First-principles data

Within DFT-LDA, tetragonal thallium indium iodide (TlInI<sub>2</sub>) (P4/mmm) is found to have a lowest optical phonon at the zone centre (negative if imaginary) of 28.31 cm⁻¹.